Calculated properties

PBE run on ZnS2O5 (space group #60), on the lattice of ZnSe2O5 finished: calculated E_g^dir = 2.892 eV